First-principles data

orthorhombic tridymite (SiO2) (space group C2221), +1% biaxial strain in the (001) plane
functional: HSE06+BSE
binding energy Eb of the lowest-energy direct exciton: 1.378 eV
BSE refractive index at 589 nm: 1.533
measured: unstrained SiO2 (quartz, P3121): refractive index = 1.5 (mean value); unstrained SiO2 (α-quartz, P3121): exciton binding energy = 0.6 eV (single crystal, approximate, absorption edge minus first exciton peak)

Cs3TeO4F (space group P-43m), +3% biaxial strain in the (111) plane
functional: HSE06+BSE
binding energy Eb of the lowest-energy direct exciton: 2.710 eV
spectral position of the lowest-energy bright exciton: 3.393 eV

GaVO4 (space group Cmcm)
functional: HSE06+BSE
binding energy Eb of the lowest-energy direct exciton: 1.077 eV
spectral position of the lowest-energy bright exciton: 3.848 eV
BSE refractive index at 589 nm: 2.161

BaSrAlTaO6 (space group F-43m)
functional: HSE06+BSE
binding energy Eb of the lowest-energy direct exciton: 0.756 eV
BSE refractive index at 589 nm: 2.171

phosphorus triiodide (space group P-1)
functional: G0W0+BSE
binding energy Eb of the lowest-energy direct exciton: 0.648 eV

Hf2CN4 (space group P-3m1)
functional: G0W0+BSE
binding energy Eb of the lowest-energy direct exciton: 0.347 eV
BSE refractive index at 589 nm: 2.537

ScY2LuO6 (space group P3m1)
functional: HSE06+BSE
remark: doubtful
binding energy Eb of the lowest-energy direct exciton: 0.695 eV
spectral position of the lowest-energy bright exciton: 5.197 eV
BSE refractive index at 589 nm: 2.164

TeSeO4 (space group Ima2)
functional: HSE06+BSE
binding energy Eb of the lowest-energy direct exciton: 0.573 eV
spectral position of the lowest-energy bright exciton: 3.889 eV
BSE refractive index at 589 nm: 2.297

LaFBr2 (space group P63/mmc)
functional: HSE06+BSE
remark: doubtful
binding energy Eb of the lowest-energy direct exciton: 1.000 eV
spectral position of the lowest-energy bright exciton: 4.166 eV
BSE refractive index at 589 nm: 1.985

Mg2TaN3 (space group Cmc2_1)
functional: G0W0+BSE
binding energy Eb of the lowest-energy direct exciton: 0.478 eV
BSE refractive index at 589 nm: 2.292

Tl2ZrF6 (space group P-3m1), at 2.5 GPa
functional: HSE06+BSE
binding energy Eb of the lowest-energy direct exciton: 0.784 eV
spectral position of the lowest-energy bright exciton: 5.367 eV
BSE refractive index at 589 nm: 1.962

BaAl2TiO6 (space group R-3)
functional: HSE06+BSE
binding energy Eb of the lowest-energy direct exciton: 1.473 eV
spectral position of the lowest-energy bright exciton: 3.780 eV
BSE refractive index at 589 nm: 1.964